{"compound": "initially bare Ge(100), with buckled dimers (p(2×2)), after adsorbing 6.3 HF per nm²", "system": "1.28 nm² cell", "method": "r2SCAN+rVV10", "remark": "a rebuilt layer, which a real surface needn't reach; from a provisional projection", "back-bond strength as mean ICOHP before modification, Ge–Ge bonds that stay intact at surface Ge bonding to 1 added H [eV]": -4.80, "avg. ICOHP (Ge–Ge back bonds, intact), after modification, surface Ge bound to 1 added H [eV]": -5.15}
{"compound": "Si0.5Ge0.5(100)(2×1) with one H on each dimer atom and 2.4 HCl per nm² adsorbed onto it", "system": "1.23 nm² cell", "method": "r2SCAN+rVV10", "remark": "a rebuilt layer, which a real surface needn't reach; from a provisional projection; one random arrangement of the alloy", "avg. ICOHP(Si–Ge) before modification (intact back bonds, lifted surface Si bound to 3 added Cl) [eV]": -4.98, "average ICOHP of the intact Si–Ge back bonds after modification for a lifted surface Si atom bonded to 3 added Cl [eV]": -5.73}